formula  space group  system  theory  γ_surf [J/m^2]
Ga2MnWO8 (010) surface  #65  10.0 Å thick film  GGA-PBEsol  0.29